Computed values

## orthorhombic RuNi3 (Pmmn)
LDA (VWN) results
density of states within about 0.2 eV of the Fermi level: 1.786 states/eV per atom

## rutile IrO2
DFT (r2SCAN) results
density of states within about 0.2 eV of the Fermi level: 0.491 states/eV per atom
energy relative to the Pa-3 structure: -79.44 meV/atom

## rhombohedral MoNbCN (R3m), pressure: 12 GPa
DFT (PBE) results
density of states within about 0.2 eV of the Fermi level: 0.384 states/eV per atom
mean Fermi velocity: 5.373 10⁵ m/s

## trigonal TaSiC2 (P3m1)
DFT (PBE) results
density of states within about 0.2 eV of the Fermi level: 0.277 states/eV per atom

## Pd3GaBiS2 (R-3m), +3% biaxial strain in the (10-10) plane
DFT (LDA) results
density of states within about 0.2 eV of the Fermi level: 0.425 states/eV per atom

## trigonal PtPbCSn (P3m1), in the unit cell of GePbCSn
rev-vdW-DF2 results
density of states within about 0.2 eV of the Fermi level: 0.542 states/eV per atom

## cubic YSe (Fm-3m), in the unit cell of YS
DFT (PBEsol) results
density of states within about 0.2 eV of the Fermi level: 0.419 states/eV per atom
mean Fermi velocity: 9.704 10⁵ m/s
shear modulus (Hill average): 48.99 GPa
Young's modulus (Hill average): 132.2 GPa
elastic constant C11: 370.1 GPa
elastic constant C12: 33.99 GPa

## orthorhombic InAuO (Cmme), biaxially strained by -1.5% in the (001) plane
DFT (PBE) results
density of states within about 0.2 eV of the Fermi level: 0.074 states/eV per atom
energy relative to the unstrained cell: 1.138 meV/atom
mean in-plane stress, positive in tension: -0.538 GPa

## cubic TaW2Nb (F-43m)
DFT (PBE) results
density of states within about 0.2 eV of the Fermi level: 0.655 states/eV per atom
mean Fermi velocity: 7.154 10⁵ m/s

## BaSrIrO4 (I4mm)
DFT (PBEsol) results
density of states within about 0.2 eV of the Fermi level: 0.564 states/eV per atom
spin polarisation near the Fermi level: -5.16 %

## cubic AuSe (Fm-3m)
PBE+D4 results
density of states within about 0.2 eV of the Fermi level: 0.463 states/eV per atom
energy relative to the C2/m (form 1) structure: 72.91 meV/atom

## trigonal Cu2AsCl (P3m1), biaxially strained by +2% in the (0001) plane
revPBE results
density of states within about 0.2 eV of the Fermi level: 0.413 states/eV per atom
mean Fermi velocity: 4.624 10⁵ m/s

## trigonal InGaAl2Se6 (P-3m1)
DFT (PBEsol) results
density of states within about 0.2 eV of the Fermi level: 0.349 states/eV per atom

## cubic ZnPt (Pm-3m)
r2SCAN+rVV10 results
density of states within about 0.2 eV of the Fermi level: 0.435 states/eV per atom

## rhombohedral Zr3Mo2N5 (R-3m), biaxially strained by -0.5% in the (0001) plane
optB88-vdW results
density of states within about 0.2 eV of the Fermi level: 0.479 states/eV per atom

## rhombohedral Si5C3Ge2 (R3m)
DFT (r2SCAN) results
remark: doubtful: the k-mesh, or the interpolation on it, may be too coarse
density of states within about 0.2 eV of the Fermi level: 0.195 states/eV per atom